Q: What does r2SCAN give for orthorhombic ZnSnAsP (I2₁2₁2₁, no. 24) (for T = 300 K)?
A: The median free path (heat carriers) is 700 nm, the median speed (heat carriers) is 2.6 km/s and the median lifetime (heat carriers) is 250 ps.

Q: What does r2SCAN give for orthorhombic YAgSnS₄ (Imma, no. 74)?
A: The strongest infrared line is 198 cm-1, the strongest infrared line's intensity is 706 km/mol, the total infrared intensity is 2812 km/mol and the highest polar longitudinal frequency is 330 cm-1.

Task: estimate the r2SCAN+rVV10 result for monoclinic GeAsP (P2₁, no. 4) (for T = 600 K).
Answer: median speed (heat carriers along the best direction) 2.1 km/s and median lifetime (heat carriers along the best direction) 27 ps

Q: What does r2SCAN+SOC give for orthorhombic K₂S₃ (Cmc2₁, no. 36)?
A: The undoped Seebeck coefficient (a, 900 K) is -894 μV/K, the undoped Seebeck coefficient (b, 900 K) is -212 μV/K and the undoped Seebeck coefficient (c, 900 K) is -672 μV/K.